r2SCAN, for one domain at 0 K gives SiO2 [Pna2_1, No. 33] an absolute c-axis piezoelectric strain coefficient d33 of 2.8 pC/N. r2SCAN, for one domain at 0 K gives KNa2PO4 [Pmn21] an absolute c-axis piezoelectric strain coefficient d33 of 10.2 pC/N. r2SCAN+rVV10, for one domain at 0 K predicts that BaCdSiS4 [Ama2] has an absolute c-axis piezoelectric strain coefficient d33 of 3.3 pC/N. r2SCAN, for one domain at 0 K predicts that LiGaAl2O5 [Ima2] has an absolute c-axis piezoelectric strain coefficient d33 of 4.5 pC/N.